Simulation summary

| Crystal | Symmetry | Theory | Volume [Å³/atom] |
|---|---|---|---|
| U₄As₃S₅ | P4̄2m | r2SCAN | 21.3 |
| TcAuCl₆ | P1̄ | r2SCAN | 24.1 |